DFT (r2SCAN) gives cubic BaF2(110) surface [Fm-3m] (cubic fluorite, top and bottom both Ba+F terminated, layer spacing 2.19 Å at the cleavage plane, slab thickness 15.3 Å, 1×1 cell, relaxed) (remark: on a k-mesh that may miss the band edges) a computed energy gap of the slab with surface states taken into account of 6.36 eV.